First-principles data

PET-OMat-S (machine-learned potential) gives L12 PdAu3 (space group Pm-3m) a total energy with respect to the Pmm2 structure of -28.04 meV atom⁻¹.
HSE predicts that orthorhombic W2IrPt (space group #47) (remark: doubtful: it includes the strain energy of another functional's geometry) has a total energy with respect to the Pmm2 structure of 39.29 meV atom⁻¹.
HSE gives WMoPt2 (space group I4/mmm) (remark: doubtful: it includes the strain energy of another functional's geometry) a total energy with respect to the Pmm2 structure of 89.18 meV atom⁻¹.